* HfO2, recoiling Hf atom, monoclinic baddeleyite structure, axes a < b < c, β = 99°, bonded to 7 O, 192-atom cell at 0 K, kicked about 3° off [-100], 46° from pointing at a bonded neighbour, on a line that passes 0.9 Å from the O atom 3.4 Å ahead, one trajectory after a recoil of 46.9 eV: r2SCAN molecular dynamics residual Hf vacancy count 1, residual O vacancy count 0.00, total number of atoms left in interstitial, off-lattice or antisite positions 2, number of atoms that replaced another atom of the same element 0.00, distance between the initial and final positions of the primary knock-on atom (PKA) 4.4 angstrom